Calculated properties

When the reaction MoOF3* + H2 → MoHOF2* + HF on amorphous WO<sub>3</sub> with a surface OH density of 4.1 per nm², a proxy for native tungsten oxide, with the product of O-H* + MoOF<sub>4</sub> → O-MoOF<sub>3</sub>* + HF in place (surface cell area 1.46 nm², p = 10 Pa) is calculated with transition-state theory on r²SCAN+rVV10 (remark: not checked against measurements; one patch of a glass that a learned potential made; the precursor's own reaction is doubtful), the E<sub>a</sub>(from adsorbed state, 250 °C) in the Arrhenius rate law is 1.37 eV, the log10 of the forward prefactor in s⁻¹ at 250 °C, with the adsorbed state as the initial state is 10.2, the log10 of the forward rate constant from the adsorbed state (s⁻¹) at 250 °C is -3.0, the base-10 logarithm of the reverse rate coefficient in s⁻¹ at 250 °C is 11.8, the activation energy from the local Arrhenius slope for gaseous product desorption at 250 °C is 0.43 eV and the base-10 logarithm of the Arrhenius A factor for release of the gaseous product from the surface, in s⁻¹, at 250 °C is 15.1.
We ran optB88-vdW//r²SCAN+rVV10 on bis(diethylamino)silane adsorbed on a full inhibitor layer of butanethiol (bound by BuSH → C4H9S* + ½ H2; 5.7 per nm²) on Ru(0001) (clean surface) (supercell area of 1.57 nm²) (remark: not checked against measurements) and found that its energy of molecular adsorption, with negative values meaning bound is -0.81 eV.
We ran transition-state theory on r²SCAN+rVV10 on tricarbonyl(1,3-cyclohexadiene)ruthenium adsorbed on a full inhibitor layer of 3-hexyne (bound by hexyne → C6H9* + ½ H2; 2.8 per nm²), less one molecule per cell, on TiN(100) (clean surface) (surface cell area 1.78 nm², p = 10 Pa) (remark: not checked against measurements; with estimated vibrations) and found that its common logarithm of the fraction of sites occupied by the intact molecule at equilibrium at 250 °C, disregarding reactions is -6.5.
When (1,3-cyclohexadiene)(methylcyclopentadienyl)iridium adsorbed on Cu(111) (clean surface) (supercell area of 0.88 nm²) is calculated with transition-state theory on rev-vdW-DF2//r²SCAN+rVV10 (remark: this method missed its lab check on desorption), the Arrhenius E<sub>des</sub> for intact molecular desorption at 250 °C is 0.58 eV, the log10 of the rate constant for non-dissociative desorption in s⁻¹ at 150 °C is 10.3, the log10 of the rate constant for non-dissociative desorption in s⁻¹ at 250 °C is 11.7, the log10 of the rate constant for non-dissociative desorption in s⁻¹ at 350 °C is 12.6 and the log10 of the rate constant for non-dissociative desorption in s⁻¹ at 450 °C is 13.2.
We ran r²SCAN+rVV10 on the reaction N-H* + Hf(NMe2)4 → N-Hf(NMe2)3* + HNMe2 (Hf(NMe2)4 = tetrakis(dimethylamido)hafnium) at a full inhibitor layer of (3-aminopropyl)triethoxysilane (bound by APTES → SiC9H22NO3* + H*; 1.7 per nm²), less one molecule per cell, on a-Si<sub>3</sub>N<sub>4</sub> with 4.3 NH<sub>2</sub>/nm² and 4.3 NH/nm² (supercell area of 1.16 nm²) (remark: one patch of a glass that a learned potential made; the slab has a lower form) and found that its shortest of 4 reacting H–N distances in the TS geometry is 1.02 Å, its TS H–N distance (reacting, longest of 4) is 3.85 Å, its reacting Hf-N distance at the transition state (shorter of two) is 2.36 Å and its larger reactive Hf-N separation at the transition state is 2.52 Å.
We ran HSE06-D3(BJ)//r²SCAN+rVV10 on trichloro(cyclopentadienyl)hafnium adsorbed on a full inhibitor layer of aniline (bound by aniline + OH* → C6H6N* + H2O; 4.2 per nm²) on OH-terminated amorphous HfO<sub>2</sub> (6.7 OH nm⁻²) (supercell area of 1.19 nm²) (remark: not checked against measurements; one patch of a glass that a learned potential made) and found that its energy of molecular adsorption, with negative values meaning bound is -0.71 eV.
When the reaction Mo(cht)(CO)3 → Mo(cht)(CO)2* + CO* (Mo(cht)(CO)3 = tricarbonyl(cycloheptatriene)molybdenum) at a full inhibitor layer of pyridine (bound by pyridine → C5H4N* + ½ H2; 4.7 per nm²) on bare W(110) (1.48 nm² cell, gas at 10 Pa) is calculated with transition-state theory on r²SCAN+rVV10 (remark: not checked against measurements; a higher saddle may lie on the way; the inhibitors move aside, over an unknown barrier; with estimated vibrations), the log10 of the net rate per site in s⁻¹ at 150 °C, ignoring competing reactions is -25.7, the log10 of the net rate per site in s⁻¹ at 250 °C, ignoring competing reactions is -21.6 and the log10 of the net rate per site in s⁻¹ at 350 °C, ignoring competing reactions is -18.8.
We ran transition-state theory on optB88-vdW//r²SCAN+rVV10 on the reaction Ru(C6H6)* + H2 → RuH(C6H6·H)* on hydroxylated monoclinic ZrO2(-111), with 4.5 bridging OH per nm², carrying the product of Ru(C6H6)(chd) → Ru(C6H6)* + chd (1.33 nm² cell, gas at 10 Pa) (remark: not checked against measurements; a lower path may exist; the path runs on past a lower product; the product can fall back, so it assumes a further step that takes 1 s; with estimated vibrations) and found that its log10 of the net rate per site in s⁻¹ at 150 °C, ignoring competing reactions is -11.9, its log10 of the net rate per site in s⁻¹ at 250 °C, ignoring competing reactions is -11.8, its log10 of the net rate per site in s⁻¹ at 350 °C, ignoring competing reactions is -11.7 and its log10 of the net rate per site in s⁻¹ at 450 °C, ignoring competing reactions is -11.7.
When dicarbonyl(cyclopentadienyl)cobalt adsorbed on a full inhibitor layer of bis(dimethylamino)dimethylsilane (bound by SiMe2(NMe2)2 + H* → SiC4H12N* + C2H7N; 2.1 per nm²) on OH-terminated amorphous SiO<sub>2</sub> (4.1 OH nm⁻²) (supercell area of 1.45 nm²) is calculated with transition-state theory on r²SCAN+rVV10 (remark: not checked against measurements; one patch of a glass that a learned potential made; the slab has a lower form; with estimated vibrations), the Arrhenius E<sub>des</sub> for intact molecular desorption at 250 °C is 0.54 eV, the lg(A/s⁻¹) for desorption of the undissociated molecule, T = 250 °C is 17.2, the log10 of the rate constant for non-dissociative desorption in s⁻¹ at 150 °C is 10.7, the log10 of the rate constant for non-dissociative desorption in s⁻¹ at 250 °C is 11.9 and the log10 of the rate constant for non-dissociative desorption in s⁻¹ at 350 °C is 12.8.
When the reaction O-H* + SiH2Cl2 → O-SiH2Cl* + HCl on OH-terminated amorphous Al<sub>2</sub>O<sub>3</sub> (7.2 OH nm⁻²) (supercell area of 1.11 nm²) is calculated with ωB97M-V//r²SCAN+rVV10 (remark: r2SCAN+rVV10 missed its lab check on barriers; a lower path may exist; an adduct forms first, over the path's highest saddle; one patch of a glass that a learned potential made; the saddle covers only part of the step; the slab has a lower form), the transition-state energy of an earlier step on adsorption (relative to the separated reactants) is -0.46 eV.
We ran optB88-vdW//r²SCAN+rVV10 on the reaction Ge-H* + RuO4 → Ge-(RuO4·H)* on OH/H-terminated Si<sub>0.5</sub>Ge<sub>0.5</sub>(100) (Si-OH and Ge-H on every dimer, alternating from side to side along the row) (supercell area of 1.22 nm²) (remark: r2SCAN+rVV10 missed its lab check on barriers; its electronic state is in doubt; one random arrangement of the alloy) and found that its transition-state energy relative to the separated reactants is -0.80 eV.
When TiCl4 adsorbed on a full inhibitor layer of (dimethylamino)trimethylsilane (bound by SiMe3(NMe2) + H* → SiC3H9* + C2H7N; 3.4 per nm²), less one molecule per cell, on OH-terminated amorphous TiO<sub>2</sub> (4.1 OH nm⁻²) (surface cell area 1.46 nm², p = 10 Pa) is calculated with transition-state theory on optB88-vdW//r²SCAN+rVV10 (remark: not checked against measurements; it binds more strongly between the inhibitors; one patch of a glass that a learned potential made; rates may be too high at low temperature; with estimated vibrations), the common logarithm of the fraction of sites occupied by the intact molecule at equilibrium at 250 °C, disregarding reactions is -4.7.
When H2 adsorbed on Si(100)-(2×1), with one H on each dimer atom, carrying the product of Ru(chd)(CO)3 → Ru(chd)(CO)2* + CO (supercell area of 1.18 nm²) is calculated with ωB97M-V//r²SCAN+rVV10 (remark: not checked against measurements), the energy of molecular adsorption, with negative values meaning bound is -0.08 eV.
When the reaction [C5H13O2Si]* + Ru(tmm)(CO)3 → [C5H13O2Si]Ru(tmm)(CO)2* + CO (Ru(tmm)(CO)3 = tricarbonyl(trimethylenemethane)ruthenium) at a full inhibitor layer of trimethoxy(propyl)silane (bound by Si(nPr)(OMe)3 → SiC5H13O2* + CH2O* + ½ H2; 2.0 per nm²) on Mo(110) (clean surface) (surface cell area 1.54 nm², p = 10 Pa) is calculated with transition-state theory on optB88-vdW//r²SCAN+rVV10 (remark: not checked against measurements; from a constrained structure, not a true saddle; the final products' energy is unknown; with estimated vibrations), the log10 of the net rate per site in s⁻¹ at 150 °C, ignoring competing reactions is -16.8, the log10 of the net rate per site in s⁻¹ at 250 °C, ignoring competing reactions is -14.1 and the log10 of the net rate per site in s⁻¹ at 350 °C, ignoring competing reactions is -12.3.
When Hf(NO3)4 adsorbed on model of the native oxide film on cobalt, wurtzite CoO(0001) with bridging OH at a surface density of 5.7 nm⁻² (supercell area of 1.40 nm²) is calculated with r²SCAN+rVV10 (remark: not checked against measurements; includes a rearrangement of the surface; the adsorbed molecule has a nearly broken bond), the energy of molecular adsorption, with negative values meaning bound is -2.87 eV.
We ran r²SCAN+rVV10 on H2 adsorbed on a full inhibitor layer of acetic acid (bound by AcOH + OH* → C2H3O2* + H2O; 4.1 per nm²) on model native oxide of Mo: a-MoO<sub>3</sub>, 4.1 OH nm⁻² (supercell area of 1.46 nm²) (remark: one patch of a glass that a learned potential made; the reference surface relaxed to a lower form) and found that its Δμ per cell on adsorption (positive for positive end outward) is -0.03 e Å, its ΔZPE for adsorption is 0.05 eV and its harmonic entropy change of adsorption, ΔS<sub>ads</sub>(250 °C, 1 bar) is -70 J/(mol K).
We ran transition-state theory on rev-vdW-DF2//r²SCAN+rVV10 on the reaction Ru(tmm)(CO)3 → Ru(tmm)(CO)2* + CO (Ru(tmm)(CO)3 = tricarbonyl(trimethylenemethane)ruthenium) at a full inhibitor layer of butylphosphonic acid (bound by BuPO3H2 + OH* → PC4H10O3* + H2O; 3.8 per nm²) on amorphous RuO<sub>2</sub> film on Ru(0001) bearing 3.8 OH/nm² (model of the native oxide on Ru) (surface cell area 1.57 nm², p = 10 Pa) (remark: not checked against measurements; from a constrained structure, not a true saddle; its electronic state is in doubt; one patch of a glass that a learned potential made; with estimated vibrations) and found that its log10 of the forward rate constant from the adsorbed state (s⁻¹) at 250 °C is -29.9.
When dicarbonyl(cyclopentadienyl)(ethyl)ruthenium adsorbed on bare TaN(100) (cubic, distorted) (supercell area of 1.54 nm²) is calculated with RPBE//r²SCAN+rVV10 (remark: not checked against measurements; a structure isn't fully relaxed; its electronic state is in doubt; the ideal slab's distortion is peculiar to this cell), the energy of molecular adsorption, with negative values meaning bound is -0.54 eV.
We ran transition-state theory on r²SCAN+rVV10 (no better than guessing on published processes) on the initial uptake of methoxo(methyl)bis(methylcyclopentadienyl)hafnium with no inhibitor on bare Cu(111) versus 4H-SiC(0001), with one OH on each top Si atom (precursor gas at 10 Pa) (remark: this method missed its lab check on sticking probabilities; first steps on ideal surfaces, not a film's selectivity; the limits are for a further step that takes 1 s or no time; this approach missed its lab check on selectivity; uptake on Cu(111) may be too high; uptake on hydroxylated SiC may be too low) and found that its lower bound on log₁₀(r_Cu(111)/r_SiC) for hydroxylated SiC at 150 °C is 9.0, its lower bound on log₁₀(r_Cu(111)/r_SiC) for hydroxylated SiC at 250 °C is 7.2, its lower bound on log₁₀(r_Cu(111)/r_SiC) for hydroxylated SiC at 350 °C is 6.3, its upper bound on log10 of the Cu(111):hydroxylated SiC uptake-rate ratio at 150 °C is 14.2, its upper bound on log10 of the Cu(111):hydroxylated SiC uptake-rate ratio at 250 °C is 12.2 and its upper bound on log10 of the Cu(111):hydroxylated SiC uptake-rate ratio at 350 °C is 10.5.
When the reaction O-H* + Hf(NEtMe)4 → O-Hf(NEtMe)3* + HNEtMe (Hf(NEtMe)4 = tetrakis(ethylmethylamido)hafnium) on hydroxylated (0001) surface of wurtzite ZnO with 5.6 bridging OH groups per nm² (supercell area of 1.08 nm²) is calculated with optB88-vdW//r²SCAN+rVV10 (remark: not checked against measurements; other bonds change too; the polar slab has an unscreened field), the energy of the adsorbed products relative to the separated reactants is -3.41 eV, the ΔE<sub>rxn</sub> (separated reactants → separated products) is -2.81 eV and the energy required to desorb the gaseous product is 0.60 eV.